Calculated properties

Formula  Functional  Remark  Forward E$_{b}$ with the local minimum just ahead of the TS on the path as initial state [eV]  E$_{a}$,rev from the local minimum directly following the TS [eV]
reaction CH$_{3}$CH$_{2}$CH$_{2}$* → CH$_{3}$CH$_{2}$CH* + H* on Mo$_{5}$Si$_{3}$(110)  non-spin-polarized r2SCAN+rVV10//rev-vdW-DF2  the same calculation in rev-vdW-DF2 missed its lab check; these minima needn't be the lowest  0.848  0.061
reaction AlH$_{2}$* → AlH* + H* on Ni$_{2}$Al$_{3}$(10$\bar{1}$1)  non-spin-polarized r2SCAN+rVV10//rev-vdW-DF2  the same calculation in rev-vdW-DF2 missed its lab check; these minima needn't be the lowest  0.260  0.232
reaction Al(CH3)I* → Al(CH3)* + I* on η2-CuAl(001)  non-spin-polarized r2SCAN+rVV10//rev-vdW-DF2  the same calculation in rev-vdW-DF2 missed its lab check; these minima needn't be the lowest  0.261  -0.019